crystal  symmetry  system  method  remark  structural energy difference relative to the Cmce form [meV per atom]
α-quartz SiO2  P3221  -  PBEsol  -  -4.97
simple cubic Bi  -  -  PET-OMat-S (machine-learned potential)  -  -70.89
OSn  Cmce  started as Cmc21  r2SCAN+D3(BJ)  -  0.000
Ga-II  I-43d  -  PBE  doubtful: it includes the strain energy of another functional's geometry  29.77
ZrTe2  Pa-3  -  PBE  doubtful: it includes the strain energy of another functional's geometry  277.0